At the DFT (r2SCAN) level, Li2Ga2SeTe3 in C2 shows a computed band gap of 2.2 eV.

According to DFT (r2SCAN), NbTiN2 in #26 has a density of 6.809 g/cm3, an average nearest-neighbour interatomic distance of 2.175 angstrom, a unit cell dimension a of 2.782 angstrom, a b lattice parameter of 5.849 angstrom, a lattice parameter c of 5.059 angstrom and a mean bond length between the Ti site and its 6 nearest neighbours of 2.172 angstrom.

At the hybrid DFT (HSE06) level, YPb2NbO6 in #12 shows a computed band gap of 3.1 eV.

At the hybrid DFT (HSE06) level, ordered Ga0.4Al0.6P0.6As0.4 in #160 ((0001)-plane biaxial strain: +1%, cell clamped out of plane) shows a computed band gap of 2.0 eV.

According to DFT (r2SCAN), HfAu4Ag in #12 has an electronic density of states near the Fermi level (within about 0.2 eV) of 0.499 states/eV per atom, a Drude plasma energy ħω_p averaged over directions of 5.405 eV and a ρ_0λ averaged over transport directions of 11.47 10⁻¹⁶ Ω m².

At the hybrid DFT (HSE06) level, CsCu2BiCl6 in #148 (uniaxial [0001] strain of -2%) shows a computed band gap of 3.5 eV.

According to hybrid DFT (HSE06), ordered Hg0.5Zn0.5O in #160 has a cell volume per atom of 14 Å^3/atom.

At the optB86b-vdW level, AgCuIn in #107 shows an electronic density of states near the Fermi level (within about 0.2 eV) of 0.260 states/eV per atom and an average Fermi velocity of 11.85 10⁵ m/s.

At the DFT (r2SCAN) level, silver metaborate in #9 shows a computed band gap of 1.7 eV.

According to DFT (r2SCAN), Au2ZnGeTe4 in I-42m has an E_form of -0.1 eV per atom.

According to DFT (r2SCAN), CO2 in C2 (-3% biaxial strain in the (001) plane) has a computed direct gap E_g,dir of 8.841 eV.

According to GFN1-xTB (tight binding), ZrWSSe3 in #156 (remark: doubtful: it relaxed to a cell whose proportions differ from the given one's by over 8%) has a B_0 of 53 GPa.

According to DFT (r2SCAN), SrCdBiF in #129 (uniaxial [110] strain of -2%) has a strain energy E_s of 1.356 meV atom⁻¹ and an applied uniaxial stress (σ > 0 for tension) of -0.889 GPa.

At the r2SCAN+D3(BJ) level, ordered CsLiCdSe1.5S0.5 in #5 shows an E_form of -1.3 eV per atom.

According to MACE-MPA-0 (machine-learned potential), Sr2AuP in R-3m has an E_form of -0.9 eV per atom.

At the vdW-DF2 level, TiMo2S5Se in P3m1 shows an E_form of -1.0 eV per atom.

At the DFT (LDA) level, Cs6AgAu3I2 in I4mm (remark: doubtful: it includes the strain energy of another functional's geometry) shows an E_form of -0.6 eV per atom.

At the DFT (PBEsol) level, Co6In2CN in #225 shows a cell volume per atom of 11 Å^3/atom.

At the DFT (LDA) level, InBiO4 in #13 (+1.5% (001) biaxial strain) shows a cell volume per atom of 13 Å^3/atom.

According to rSCAN, MgTiPd2 in #225 has an electronic density of states near the Fermi level (within about 0.2 eV) of 0.769 states/eV per atom and an average Fermi velocity of 4.189 10⁵ m/s.

At the MACE-MPA-0+D3(BJ) (machine-learned potential) level, In3AsS3 in #8 shows an isotropic shear modulus μ (Hill approximation) of 13.08 GPa, a Young's modulus E in the Hill approximation of 34.61 GPa, a Poisson's ratio (Hill) of 0.323, a longitudinal sound velocity v_l (polycrystalline) of 3.343 km/s, a transverse elastic wave velocity in the polycrystal of 1.711 km/s and a Θ_D (elastic) of 189.4 K.

At the DFT (r2SCAN) level, Ga5B3Sb8 in #160 shows a density of 5.689 g/cm3, an average nearest-neighbour interatomic distance of 2.446 angstrom, a unit cell dimension a of 4.104 angstrom, a lattice parameter c of 81.33 angstrom and an average first-shell bond length around the Sb site of 2.508 angstrom.

According to rev-vdW-DF2, arsenic triselenide in #164 (remark: without LO-TO splitting) has an ω_max(Γ) of 247 cm-1.

According to HSE06+D3(BJ), ordered SiS0.5Te1.5 in #8 has a CBM effective mass of 0.41 mₑ.

At the DFT (PBEsol) level, TiRuRhSn in #216 shows an E_form of -0.6 eV per atom.

According to QSGW, ScInGaN3 in #156 has a computed direct gap E_g,dir of 3.146 eV.

At the DFT (r2SCAN) level, Ga2STe2 in #44 shows a Θ_D (elastic) of 209.6 K.

At the DFT (LDA) level, Hf6CNO in P312 (-1.5% uniaxial strain along [1-100]) shows a computed band gap of 0.0 eV.

At the DFT (r2SCAN) level, Zr2Ru3In in #123 (in the Ta2Ru3In lattice) shows a basal-plane ρ_e-ph at 300 K of 6.995 μΩ cm, a ρ_ph(300 K) along c of 7.463 μΩ cm, an electron-phonon mass enhancement parameter λ of 0.170 and a conduction-electron mean free path at 300 K of 23.40 nm.

At the DFT (r2SCAN) level, LaHgHfAs3 in P21/m shows a density of 8.738 g/cm3, an average nearest-neighbour interatomic distance of 2.734 angstrom, a unit cell dimension a of 7.849 angstrom, a b lattice parameter of 3.973 angstrom, a lattice parameter c of 9.325 angstrom and a β angle of the conventional unit cell of 103.8 °.

According to SevenNet-0 (machine-learned potential), La2Co3AgSi4 in #21 has an E_form of -0.6 eV per atom.

At the vdW-DF-C09 level, Ba4Au in #221 shows a lowest ω_opt(Γ) (< 0 if imaginary) of 30.69 cm-1.